{"formula": "sodium vanadium oxide NaV2O4", "sg": "#15", "xc": "r²SCAN", "remark": "the magnetic order is undecided", "net spin moment [μ_B/atom]": 0.4}
{"formula": "Al7AsTe16O44", "sg": "#1", "xc": "r2SCANh", "theoretical bandgap energy [eV]": 3.7}
{"formula": "lanthanum nickel silicide La2NiSi", "sg": "#38", "xc": "r²SCAN", "cell volume per atom [Å^3/atom]": 24}
{"formula": "lithium manganese tantalum oxide Li7MnTa8O24", "sg": "#12", "xc": "HSE06", "theoretical bandgap energy [eV]": 0.6}
{"formula": "monoclinic CoAs2", "xc": "r2SCAN+rVV10", "E_f [eV per atom]": -0.3, "measured": "formation enthalpy -92.1 kJ/mol"}
{"formula": "Cd8Zn7BeTe12Se4", "sg": "P1", "xc": "HSEsol", "theoretical band gap in the presence of spin-orbit coupling [eV]": 1.53, "density ρ [g/cm3]": 5.79, "energy relative to competing phases [meV atom⁻¹]": 38}
{"formula": "radium platinum silicide RaPtSi3", "sg": "#107", "case": "(1 0 0)-oriented surface", "xc": "r²SCAN", "surface energy [J m-2]": 0.8}
{"formula": "(1 1 0)-oriented TaCu3Te2Se2 surface", "sg": "#35", "case": "atoms: as cut", "xc": "r2SCAN+rVV10", "ionization potential (semilocal DFT) [eV]": 4.28, "CBM depth below vacuum (semi-local functional) [eV]": 3.01}
{"formula": "aluminum chloride AlCl3", "sg": "#63", "xc": "DD-RSH-CAM", "theoretical bandgap energy [eV]": 6.3}
{"formula": "mercury beryllium selenide Hg4BeSe5", "sg": "#82", "xc": "HSE06", "theoretical direct band gap [eV]": 0.58, "theoretical band gap in the presence of spin-orbit coupling [eV]": 0.45}
{"formula": "palladium indium arsenide Pd5InAs", "sg": "#123", "xc": "PBEsol", "G [GPa]": 64, "E-modulus [GPa]": 171}
{"formula": "Cd3Hg2SeS4", "sg": "#8", "xc": "r2SCAN+rVV10", "E_f [eV per atom]": -0.5}
{"formula": "cesium lithium arsenide Cs2Li2As", "sg": "#166", "xc": "r2SCAN+rVV10", "density ρ [g/cm3]": 3.01, "energy relative to competing phases [meV atom⁻¹]": 37, "cohesive energy of the solid [eV per atom]": 2.11, "density of states at the Fermi energy [per eV per atom]": 0.31}
{"formula": "calcium titanium oxide Ca6TiO8", "sg": "#225", "xc": "PBE0", "theoretical direct band gap [eV]": 6.01, "density ρ [g/cm3]": 3.31, "energy relative to competing phases [meV atom⁻¹]": 19}
{"formula": "praseodymium nickel silicide PrNiSi2", "sg": "#63", "xc": "r²SCAN", "G [GPa]": 73, "E-modulus [GPa]": 183}
{"formula": "Ruddlesden-Popper SnBa2O4", "case": "vanadium incorporated on the Sn sublattice", "xc": "the study of a defect (r2SCAN, against HSE06's band edges)", "ΔH_f of the defect at E_F = E_VBM + E_g/2 in its most favorable growth limit [eV]": 0.58}
{"formula": "ordered LiI0.2Cl0.8", "sg": "#166", "xc": "r²SCAN", "net spin moment [μ_B/atom]": 0.0}
{"formula": "zinc gold aluminum sulfide Zn2AuAlS4", "sg": "#121", "xc": "DD-RSH-CAM with spin-orbit coupling", "offset of the lowest direct gap above the band gap calculated with DD-RSH-CAM [eV]": 0.00}
{"formula": "Nb7RuSi8O32", "sg": "#121", "xc": "r²SCAN", "bulk elastic modulus [GPa]": 213}
{"formula": "strontium tin oxide SrSnO2", "sg": "#59", "case": "scheme: MBD-FI, parts: layers", "xc": "HSE06+TS (on r2SCAN+rVV10's structures)", "exfoliation energy from HSE06 with the Tkatchenko–Scheffler correction [meV Å⁻²]": 40.0}
{"formula": "Ge3Te2Se", "sg": "P-3m1", "xc": "r2SCAN+rVV10", "G [GPa]": 49, "E-modulus [GPa]": 115}
{"formula": "scandium titanium nitride Sc2TiN3", "sg": "#139", "case": "neutral N monovacancy (V_N)", "xc": "r²SCAN", "total magnetic moment change ΔM upon vacancy formation [Bohr magnetons]": 0.00}
{"formula": "Bi5O2S5", "sg": "C2/m", "xc": "r²SCAN", "net spin moment [μ_B/atom]": 0.0}
{"formula": "NiGeSb", "sg": "#14", "xc": "r2SCAN+rVV10", "G [GPa]": 58, "E-modulus [GPa]": 148}